First-principles data

Fe3Al (triiron aluminide) in P4/mmm was studied in DFT (r2SCAN), where its Fe-3d N(E_F) per eV per Fe atom equals 0.46 and its Al-3p N(E_F) per eV per Al atom equals 0.18.
Within DFT (r2SCAN), MoNi9Ga2 in P4/mmm is found to have a Mo-4d N(E_F) per eV per Mo atom of 0.76, a Ni-3d N(E_F) per eV per Ni atom of 0.36, a Ga-4s N(E_F) per eV per Ga atom of 0.024 and a Ga-4p N(E_F) per eV per Ga atom of 0.13.
Within DFT (r2SCAN), the titanium cobalt carbide Ti3CoC in Cmcm is found to have a Ti-3d N(E_F) per eV per Ti atom of 0.72, a Co-3d N(E_F) per eV per Co atom of 0.43 and a C-2p N(E_F) per eV per C atom of 0.092.
La2PtZn intermetallic in Amm2 was studied in DFT (r2SCAN), where its La-5d N(E_F) per eV per La atom equals 1.05, its La-4f N(E_F) per eV per La atom equals 0.11, its Pt-5d N(E_F) per eV per Pt atom equals 0.12 and its Zn-3d N(E_F) per eV per Zn atom equals 0.010.
Within DFT (r2SCAN), ScIr4Ga3 intermetallic in P4/mmm is found to have a Sc-3d N(E_F) per eV per Sc atom of 0.12, an Ir-5d N(E_F) per eV per Ir atom of 0.28, a Ga-4s N(E_F) per eV per Ga atom of 0.033 and a Ga-4p N(E_F) per eV per Ga atom of 0.086.
Sc3CoSn3 in C2/m was studied in DFT (r2SCAN), where its Sc-3d N(E_F) per eV per Sc atom equals 0.80, its Co-3d N(E_F) per eV per Co atom equals 0.89, its Sn-5s N(E_F) per eV per Sn atom equals 0.016 and its Sn-5p N(E_F) per eV per Sn atom equals 0.26.
Within DFT (r2SCAN), the manganese titanium sulfide Mn3TiS6 in R3 is found to have a Mn-3d N(E_F) per eV per Mn atom of 0.21, a Ti-3d N(E_F) per eV per Ti atom of 0.35 and a S-3p N(E_F) per eV per S atom of 0.23.
TaCo3Zn2 intermetallic in Cmmm was studied in DFT (r2SCAN), where its Ta-5d N(E_F) per eV per Ta atom equals 0.23, its Co-3d N(E_F) per eV per Co atom equals 0.36 and its Zn-3d N(E_F) per eV per Zn atom equals 0.014.